At the r²SCAN level, an O atom (bonded to 2 In and 2 Zn; 3.35 Å from the defect) at interstitial H (charge +1; as a hydroxyl; nearest metals Zn at 2.4 Å, Zn at 2.6 Å, Ga at 2.6 Å, In at 2.8 Å and Ga at 2.8 Å) in amorphous 1:1:2 indium-gallium-zinc oxide (remark: not checked against measurements; a learned potential made the glass; without the cell's charged background, about 0.2 eV higher per unit of positive charge; with the core hole its sign may differ) shows an initial-state ΔBE(O 1s) vs. the O mean in the defect-free film of -0.04 eV and an O 1s binding energy shift in the initial-state approximation, relative to the same atom without the defect of 0.26 eV. At the HSE06 level, a nitrogen–fluorine defect pair (N$_{O}$–F$_{O}$) in ordered Hf$_{0.5}$Zr$_{0.5}$O$_{2}$ in Pc (polar orthorhombic phase, Hf and Zr in alternate (001) planes, charge -1, spin 1/2, on the O site with 1 Hf and 2 Zr at a mean 2.11 Å and the O site with 2 Hf and 2 Zr at a mean 2.19 Å, about C1 symmetry, nucleus: Hf with 7 O at 2.06 to 2.23 Å, 3.38 Å from the atom with the most spin) (remark: hardly checked against measurements for such a metal; the isotropic part lacks core polarization) shows an isotropic hyperfine coupling constant of ¹⁷⁷Hf of 25.4 MHz and a dipolar ¹⁷⁷Hf hyperfine coupling constant T (A∥ = a$_{iso}$ + 2T) of -0.84 MHz. At the one-shot HSE06 on r²SCAN+rVV10 orbitals and geometries level, a freestanding rutile-type TiO$_{2}$ (P42/mnm) nanosheet with (110) faces and a thickness of 6 cation layers (2×1, no adsorbates, 2 Y_Ti + 1 V_O / 38 Å², dopants mid-film) (remark: not checked against measurements; one-shot gaps come out too wide in this compound; the k-mesh can miss a band edge) shows an E$_{vac}$ − E$_{CBM}$ at the surface with the higher vacuum level of 4.91 eV, an electron affinity of the surface with the lower vacuum level of 4.26 eV and a calculated band-gap energy (counting any surface states) of 3.59 eV. At the r²SCAN ΔSCF on r²SCAN+rVV10 geometries level, an O atom (bonded to C, and to Y of the surface) of intact adsorbed HCOOH on Y$_{2}$O$_{3}$(111) (bixbyite, clean surface) (θ = 0.52 nm⁻²) (remark: its lab check passed, but had no case like this; at best metastable, as a reacted form is lower) shows an O 1s core ionization energy (relative to the vacuum level of the surface with no adsorbate, calibrated using one experimental peak) of 535.35 eV, an oxygen 1s core-electron binding energy shift (ΔCEBE) from the same level in the substrate of 1.54 eV, an initial-state component of the O 1s binding energy shift with respect to the substrate line of 0.25 eV and a core-hole screening contribution to the O 1s BE shift relative to the substrate signal of 1.29 eV. According to HSE06, a molybdenum atom occupying a titanium lattice site in tetragonal SrTiO$_{3}$ (charge 0, spin 1, about C4h symmetry, nucleus: Mo with 6 O at 1.96 to 2.02 Å, part of the defect and with the most spin) (remark: some of the distortion may be the host's own) has a spin density integrated over the atom's Voronoi cell of 1.319 electrons, an atomic s spin population ρ$_{s}$ (PAW sphere) of 0.005 electrons, a p-orbital spin population in the atom's PAW sphere of -0.001 electrons, a d-orbital spin population in the atom's PAW sphere of 1.236 electrons and a f-electron spin density integrated over the atomic PAW sphere of 0.002 electrons. According to PBEsol on r²SCAN geometries, Si migration by the interstitial mechanism in W in Pm-3n (remark: not checked against measurements; activation energies built on it missed their lab check) has a 3D migration barrier of 0.25 eV. At the rev-vdW-DF2 level, the reaction Ir(cyclo[C(CH2)CHCHCHCH])(cod)* → Ir(cod)* + cyclo[C(CH2)CHCHCHCH]* on Ir(100) (cod: 1,5-cyclooctadiene) (remark: this method puts whole depositions too far uphill; an adsorbate's ring lies on the surface, and has nearly left its metal) shows a Δ$_{r}$E for separately adsorbed species of -0.97 eV. According to r²SCAN ΔSCF, Si on Ga's site next to Te on P's site in zinc-blende GaP in F-43m (charge 0, atom: Ga with 3 P at 2.33 to 2.35 Å and 1 Te at 2.61 Å, 2.6 Å from the defect) (remark: such values missed their lab check, which had only other elements; one k-point can split like atoms by about 0.3 eV) has a Ga 2p binding energy shift with respect to the pristine bulk of 0.10 eV, an initial-state contribution to the Ga 2p core-level shift relative to the perfect crystal of 0.14 eV and a final-state relaxation contribution to the Ga 2p BE shift from the perfect-lattice value of -0.04 eV. At the RPBE//rev-vdW-DF2 level, NiCl2 adsorbed on Ni/Si-terminated NiSi(111) precovered with 7.8 Ni per nm² (1.16 nm² cell) (remark: the same calculation in rev-vdW-DF2 missed its lab check on clean surfaces; it may split as it lands) shows an adsorption energy ΔE$_{ads}$ (exothermic negative) of -3.27 eV. According to r²SCAN, an O atom (bonded to 3 In; 2.38 Å from the defect) at an O vacancy holding one H (charge -1; as H on metal; the missing O was bonded to 3 In; nearest metals In at 1.7 Å, In at 1.7 Å, In at 2.2 Å, Zn at 3.1 Å and Zn at 3.3 Å) in amorphous InGaZnO4 of low density (4.75 g/cm³) (remark: such values missed their lab check; a learned potential made the glass; it may ionize in a larger cell; metals trap two of the electrons, and in HSE06 such forms are almost never as stable as charge +1) has an oxygen-17 quadrupolar coupling C_Q of 3.76 MHz and a quadrupole asymmetry parameter η of 0.56. At the harmonic transition-state theory on r²SCAN+rVV10//rev-vdW-DF2 level, the reaction Ta((CH3)3CN)(N(CH3)2)(NH3)* → Ta((CH3)3CN)(N(CH3)2)(NH2)* + H* on N-terminated ε-TaN(10-11) (remark: the same calculation in rev-vdW-DF2 missed its lab check on barriers) shows a log₁₀ of the forward rate constant k$_{f}$ (s⁻¹) at 200 °C of 8.6, a log₁₀ of the forward rate constant k$_{f}$ (s⁻¹) at 300 °C of 9.3, a log₁₀ of the forward rate constant k$_{f}$ (s⁻¹) at 400 °C of 9.8 and a lg(k$_{rev}$/s⁻¹) at 300 °C, site-normalised, unit coverages of -4.8. At the HSE06 ΔSCF on r²SCAN geometries level, an O atom (of a hydroxyl; neighbours In at 2.14 Å (which has 5 O), In at 2.18 Å (6 O), In at 2.59 Å (6 O); H at 1.003 Å; 1.0 Å from the defect) at interstitial H (charge -1; as a hydroxyl; nearest metals In at 2.6 Å, In at 2.6 Å, In at 2.6 Å, Ga at 2.7 Å and Zn at 2.9 Å) in amorphous In-Ga-Zn oxide (In:Ga:Zn = 5:1:6) (remark: a learned potential made the glass; it may ionize in a larger cell; metals trap two of the electrons, and in HSE06 such forms are almost never as stable as charge +1; includes a lasting rearrangement of the glass; without the cell's charged background, about 0.2 eV higher per unit of positive charge) shows an O 1s core-level binding energy shift relative to the O average in the defect-free film of 1.18 eV. According to r²SCAN+rVV10, adsorbed O$_{3}$ on β-Si$_{3}$N$_{4}$(0001) with surface Si–H and NH densities of 6.0 and 6.0 nm⁻² (molecular adsorption, coverage 0.67 nm⁻²) (remark: the gap nearly closes, so it's sensitive to the cell and method; at best metastable, as a reacted form is lower in r2SCAN+rVV10) has a deformation energy of the substrate of 0.03 eV, a deformation energy of the adsorbate of 0.06 eV, an adsorbate-slab interaction energy, excluding deformation energies of -0.60 eV, a non-local dispersion part of the adsorption energy of -0.14 eV, a change in vibrational zero-point energy (ZPE) due to adsorption of 0.01 eV and a highest adsorbate harmonic frequency of 1127 1/cm. According to rev-vdW-DF2 with spin-orbit coupling, a parallel bilayer of CdCl2 on HfSe2 in AbC BcA stacking (sites lettered from the bottom, anions in capitals, strained to a common lattice) (remark: not checked against measurements) has a VBM at Γ relative to the vacuum level above of -5.532 eV, a wavefunction weight on layer 1 from the bottom at the valence band edge E$_{v}$ of 100 %, a wavefunction weight on layer 2 from the bottom at the valence band edge E$_{v}$ of 0.00 %, a M-valley conduction band edge E$_{c}$ relative to the vacuum level on the upper side of -5.121 eV, a share of the CBM partial charge density in layer 1 from the bottom of 100 % and a share of the CBM partial charge density in layer 2 from the bottom of 0.00 %. According to HISS, C on O's site with added H near the interface of amorphous HfO2 on amorphous InGa3Zn2O8 (1.9 Å into the amorphous InGa3Zn2O8 from interface 1) (remark: one site in one model; the glass itself may hold the carrier; the passivant doesn't stay bonded at the defect; includes a wider rearrangement of the stack; an unsure charge correction; its depth differs with its charge; the same calculation in HSE06 missed its lab check) has an E(+7/+5) − E$_{V}$, with E$_{V}$ of amorphous InGa$_{3}$Zn$_{2}$O$_{8}$ of 3.20 eV. According to LC-ωPBE-D3(BJ)/SMD//B3LYP-D4, the Si(NH$_{2}$)$_{2}$(OH)-N(SiH$_{3}$)$_{2}$ + 2 HF reaction in water (Si–N cleavage, silicon nitride cluster model) (3 additional explicit water molecules, 1 M preassociated etchant, associative pathway) (remark: this method missed its lab check; the change with temperature is unreliable; probably overstates the barrier, as another protonated group would leave first; ωB97M-V's Si-N barriers are far below those from measured etch rates) has a log10(k$_{Eyring}$/s⁻¹) per bond at 80 °C with 1 mol/L pre-associated etchant of 1.4. At the PBE0-D3(BJ)/SMD//B3LYP-D4 level, the aqueous cleavage of the Si-O bond of Si(OH)3-OB(OH)3⁻ (a cluster model of borosilicate glass) by HF with HCl (3 additional explicit water molecules, 1 M preassociated etchant, associative pathway) (remark: this method missed its lab check; in ωB97M-V/SMD it lies below a neighboring minimum, so is no barrier from that side) shows a ΔG‡(TS2, H transfer) measured from the separated reactants at 25 °C of -11.4 kJ mol⁻¹ and a ΔG‡ of TS4 (H transfer) measured from the separated reactants at 25 °C of -8.5 kJ mol⁻¹. At the LAK on r²SCAN geometries level, InSb (F-43m) with C on 3.12% of the Sb sites (4.5×10²⁰ cm⁻³) (periodic array of neutral dopants, at the undoped r2SCAN+rVV10 lattice, no spin-orbit coupling) (remark: the same calculation in HSE06 missed its lab check) shows an increase in the optical absorption threshold energy of 0.133 eV, an optical m* for p-type carriers of 0.394 m_0 and an unscreened plasma frequency of 1.26 eV. According to r²SCAN with semicore states, an O atom (bonded to 1 Ga and 3 Zn at 1.97 to 2.08 Å) in amorphous Ga-Zn mixed oxide with a molar Ga-to-Zn ratio of 1:2 (quenched, defect-free, sample ID 3) (remark: such values missed their lab check; a learned potential made the glass) has an oxygen-17 quadrupolar coupling C_Q of 2.47 MHz. According to LAK + Landauer transport, tantalum at a coherent Σ3 (111)[1$\bar{1}$0] twin boundary in face-centered cubic rhodium (solute in place of Rh, solute density per area 1.33 nm⁻²) (remark: the same calculation in r2SCAN missed its lab check on pure metals' clean boundaries; may not be converged) has an excess specific resistance relative to the clean boundary of 0.0694 fΩ m², an AR of 0.137 fΩ m², an average electron reflection coefficient of 23.4 % and an area-normalised Landauer conductance, G/A of 1.714 ×10¹⁵ S/m². At the HSE06 level, Ge on Al's site next to Hf on Al's site in alpha-Al2O3 in R-3c (charge -1, spin 1/2, about C3 symmetry, nucleus: O with 3 Al at 1.81 to 1.91 Å and 1 Ge at 2.01 Å, 2.01 Å from the atom with the most spin, mean of 3 alike) shows a p-orbital spin population in the atom's PAW sphere of 0.043 electrons. According to r²SCAN on r²SCAN+rVV10 geometries, the adsorbed product of the step O-H* + WF6 → O-WF5* + HF on hydroxylated (111) surface of bixbyite-type In$_{2}$O$_{3}$ with a bridging OH coverage of 3.4 nm⁻² (θ = 0.56 nm⁻²) (remark: the product may have lower forms) has a vacuum level with the adsorbate relative to that of the adsorbate-free surface of 0.72 eV. According to r²SCAN+rVV10 on rescaled rev-vdW-DF2 geometries, Ag in place of one Si atom 3.4 Å below the Si/Ti-terminated TiSi(210) surface (axes b < c < a) (remark: the same calculation in rev-vdW-DF2 missed its lab check on pure metals) has an Ag-for-Si substitution energy vs. solid silver and silicon of 2.73 eV and an E$_{segr}$ from a like site at 5.0 Å depth to this site (negative if exothermic) of 0.12 eV. According to PBE0-D3(BJ)//ωB97X-D3(BJ), the product complex of the gas-phase reaction Si(CH3)3(NHSi(CH3)3) + Si(NH2)(OSiH3)3 → Si(CH3)3(NH2) + Si(CH3)3(NHSi(OSiH3)3) (singlet; second reactant: a molecular model of an amino group on oxide; surface modeled: silicon oxynitride) (remark: not checked against measurements) has an enthalpy relative to the separated reactants at 298 K of -44.9 kJ mol⁻¹. According to HSE06 band edges on the r²SCAN+rVV10 line-up, a shorted capacitor of tetragonal (P42/nmc) HfO2 (100) between O-ended RuO2(100) electrodes (8 cation planes thick, clamped to the polar phase's lattice, pseudocubic indices, fourfold axis in the plane along the polar phase's long axis, rutile RuO2 strained to fit the film, abrupt single-domain model) (remark: this method missed its lab check; the film's middle turned polar; an electrode reconstructed) has a (φ$_{n}$,top + φ$_{n}$,bottom)/2 of 3.50 eV and a p-type SBH (average of both contacts) of 2.55 eV. According to optB88-vdW//rev-vdW-DF2, SiH$_{3}$CH$_{3}$* dissociation to CH$_{3}$* + SiH$_{3}$* on Si-precovered CoSi(100) (Co/Si termination, 13.7 Si adatoms nm⁻²) (slab area 1.17 × 10⁻¹⁴ cm² per cell) (remark: the same calculation in rev-vdW-DF2 missed its lab check on clean surfaces' barriers; the clean surface was searched harder than the layer; it binds differently on the clean surface; the clean surface's value is doubtful) has a change in transition-state energy from the clean surface, with both energies relative to the gas of 1.70 eV. At the optB88-vdW on rev-vdW-DF2 geometries level, an ordered monolayer of the sulfonic acid C18H38O3S (R-SO3H → RSO3* + ½ H2, R = octadecyl) on bare Ta(110) (3.72 molecules per nm², 2 per cell) (remark: not checked against measurements; noisy by about 0.05 eV) shows a work function of the bare surface of 4.99 eV. According to r²SCAN, an In atom (bonded to 6 O; 3.58 Å from the defect) at interstitial H (charge -1; as H on metal; nearest metals In at 1.8 Å, In at 2.3 Å, In at 2.4 Å, In at 3.6 Å and In at 3.7 Å) in amorphous In-Zn oxide (In:Zn = 5:1) (remark: such values missed their lab check, which had only other elements; a learned potential made the glass; usually not the lowest form at this charge; includes a lasting rearrangement of the glass) has a ¹¹⁵In NMR quadrupolar coupling parameter C_Q of -157 MHz and a quadrupole asymmetry parameter η of 0.73. At the TASK on r²SCAN+rVV10 geometries level, 2H-WSe$_{2}$ (P63/mmc) substitutionally doped with iron to 6.7×10²⁰ cm⁻³ (4.17% of the tungsten sites) (bulk layered compound, periodically repeated neutral dopant, undoped r2SCAN+rVV10 lattice parameters, site symmetry -6m2, scalar-relativistic) (remark: not checked against measurements; another form is close in energy, and other methods may prefer it; the valence band edge is ill-defined) shows a mean energy of the lowest Fe d resonance in the minority spin channel of the conduction band relative to the VBM of 1.62 eV, a bottom of the lowest minority-spin Fe d level in the conduction band, above the valence band edge of 1.39 eV, a lowest minority-spin Fe d CB resonance, upper edge above E$_{v}$ of 1.77 eV, an occupation of the lowest Fe d level in the conduction band in the minority-spin channel of 0.0 % and a Fe weight of the lowest minority-spin Fe d level in the conduction band of 53 %. At the r²SCAN level, Zn/Hf co-substituted wurtzite GaN with cation-site fractions of 16.7% Zn and 16.7% Hf (ε = -2% (biaxial), (0001) film, Ga$_{32}$Zn$_{8}$Hf$_{8}$N$_{48}$ SQS supercell, collective wurtzite-to-wurtzite inversion via the layered-hexagonal geometry) (remark: not checked against measurements) shows an activation barrier for ferroelectric switching of 463.4 meV per formula unit, a relative energy of the reversed state (initial state = 0, dopants not redistributed) of -3.6 meV per formula unit and a P$_{sp}$ (half the switching charge along c) of 132.1 μC/cm2. According to one-shot HSE06 on r²SCAN+rVV10 orbitals and geometries, a free-standing (001) film of 6 cation layers cut from monoclinic (P21/c) ZrO2 (with 3 H2O taken up on each face per 27 Å² cell) (remark: not checked against measurements; sensitive to the arrangement of H; the k-mesh can miss a band edge) has an ionization energy averaged over both surfaces of 6.96 eV and an E$_{ea}$ averaged over the two sides of 1.44 eV. According to LAK on r²SCAN geometries, a Ga atom (bonded to 5 O; 3.85 Å from the defect) at an O vacancy holding two H (charge 0; as two H on metals; the missing O was bonded to 4 In; nearest metals In at 2.1 Å, In at 2.2 Å, In at 2.4 Å, In at 2.6 Å and In at 3.8 Å) in amorphous 3:1:1 indium-gallium-zinc oxide (remark: such values missed their lab check; a learned potential made the glass; the structure isn't a minimum in HSE06) has a ⁷¹Ga NMR quadrupolar coupling parameter C_Q of -17.3 MHz.